Q: What does PBE+D3(BJ) give for the (10-10) surface of wurtzite CdS (space group P63mc) (7.3 Å film) (remark: doubtful: it includes the strain energy of another functional's geometry)?
A: The E_surf is 0.48 J/m^2.

Task: estimate the revPBE result for the (100) surface of Pt2GeSi (space group Pmma) (9.9 Å film) (remark: doubtful: it includes the strain energy of another functional's geometry).
Answer: E_surf 0.39 J/m^2

Q: What does DFT (PBE) give for the (1 0 0) surface of MgSiO3 (space group #12) (5.2 Å slab)?
A: The E_surf is 0.87 J/m^2.

Task: estimate the DFT-LDA result for the (0 0 1) surface of AlSc2N3 (space group #139) (6.5 Å slab) (remark: doubtful: it includes the strain energy of another functional's geometry).
Answer: E_surf 1.26 J/m^2

Q: What does DFT-LDA give for the (010) surface of HfZrO4 (space group Pc) (10.1 Å film) (remark: doubtful: it includes the strain energy of another functional's geometry)?
A: The E_surf is 2.18 J/m^2.

Task: estimate the r2SCAN meta-GGA result for the (0001) surface of SnO2 (space group #154) (8.5 Å slab) (remark: doubtful: it includes the strain energy of another functional's geometry).
Answer: E_surf 0.43 J/m^2

Task: estimate the revPBE+D3(BJ) result for the (11-20) surface of Al2NP (space group #156) (5.2 Å slab) (remark: doubtful: it includes the strain energy of another functional's geometry).
Answer: E_surf 1.22 J/m^2

Task: estimate the DFT (PBEsol) result for the (0 1 0) surface of ScCoSi (space group #62) (3.9 Å slab) (remark: doubtful: it includes the strain energy of another functional's geometry).
Answer: E_surf 2.15 J/m^2

Task: estimate the PET-MAD-S 1.6 (machine-learned potential) result for the (1 0 0) surface of SiO2 (space group #33) (5.1 Å slab).
Answer: E_surf 0.83 J/m^2
Experimentally, SiO2 (amorphous) has a mean surface energy of 0.26 J/m² (296 K, total surface energy (enthalpy), heat of solution).

Q: What does DFT (PBEsol) give for the (11-20) surface of InGaPAs (space group #156) (6.2 Å slab) (remark: doubtful: it includes the strain energy of another functional's geometry)?
A: The E_surf is 0.63 J/m^2.

Q: What does r2SCAN meta-GGA give for the (1 1 1) surface of L12 Fe3Ge (6.3 Å slab) (remark: doubtful: it includes the strain energy of another functional's geometry)?
A: The E_surf is 1.79 J/m^2.

Task: estimate the MACE-MPA-0 (machine-learned potential) result for the (0 1 0) surface of LiCaN (space group #62) (3.6 Å slab).
Answer: E_surf 0.75 J/m^2

Task: estimate the PET-MAD-S 1.6 (machine-learned potential) result for the (1 1 0) surface of zinc-blende AlN (4.6 Å slab).
Answer: E_surf 2.57 J/m^2

Q: What does PET-OMat-S (machine-learned potential) give for the (0 0 1) surface of KFeSe2 (space group #15) (7.8 Å slab) (remark: not the ground state)?
A: The E_surf is 0.36 J/m^2.

Q: What does DFT (PBE) give for the (0 1 0) surface of YIn2Cu3O6 (space group #12) (5.1 Å slab) (remark: doubtful: it includes the strain energy of another functional's geometry)?
A: The E_surf is 0.83 J/m^2.

Task: estimate the DFT (PBE) result for the (110) surface of HfZr2CN2 (space group I4mm) (9.2 Å film).
Answer: E_surf 1.40 J/m^2